Computed values

## cubic In₂O₃, substitutional Mg impurity at the In site paired with an O monovacancy, charge +2, spin 1/2, on the In site with 6 O at a mean 2.19 Å, about C1 symmetry, nucleus: In with 6 O at 2.17 to 2.19 Å, 3.68 Å from the atom with the most spin
r2SCAN on HSE06 geometries results
quadrupolar coupling constant CQ of ¹¹⁵In: 141 MHz
Voronoi atomic spin population ρ: -0.003 electrons

## monoclinic ZnGaInO₄ (space group P2/m, No. 10), substitutional Al impurity at the Ga site paired with a Ga monovacancy, Ga and Zn ordered in rows, charge -2, spin 1/2, about Cs symmetry, nucleus: In with 6 O at 2.15 to 2.23 Å, 4.4 Å from the atom with the most spin, mean of 2 alike
PBEsol on HSE06 geometries results
quadrupolar coupling constant CQ of ¹¹⁵In: 153 MHz
Voronoi atomic spin population ρ: 0.000 electrons